Simulation summary

| formula | symmetry | case | functional | calculated bandgap energy [eV] |
|---|---|---|---|---|
| radium strontium hafnium oxide Ra2SrHf2O7 | I4/mmm, tetragonal | - | HLE16 | 3.92 |
| CaAl3Zn intermetallic | I4mm, tetragonal | using the CaMg3Zn cell parameters | PBEsol | 0.00 |
| bismuth oxysulfide (Bi2O2S) | Pnnm, orthorhombic | - | HSE06 | 1.57 |
| Cu2TeBr6 | R-3, rhombohedral | uniaxially strained by +2.4% along [1-100] | HSE06+D3 | 2.42 |
| zirconium titanium bismuth antimonide Zr2Ti2BiSb | I4mm, tetragonal | - | r2SCAN+SOC | 0.00 |
| ordered PbS0.25Te0.75 | C2/m, monoclinic | - | TASK | 1.66 |
| titanium silver hydride Ti2AgH2 | I4/mmm, tetragonal | using the Ti2FeH2 cell parameters | HSE06 | 0.00 |
| WRuCu2 intermetallic | I4/mmm, tetragonal | - | HSE06 | 0.00 |
| zirconium nitride bromide (ZrNBr) | R-3m, rhombohedral | - | HSE06+D3(BJ) | 2.33 |
| MgTiIrIn intermetallic | F-43m, cubic | - | HSE06 | 1.28 |
| Pb3SnS2Se2 | Cmmm | - | vdW-DF-cx | 0.00 |
| cadmium antimonide CdSb2 | I4_122, tetragonal | - | PBEsol | 0.00 |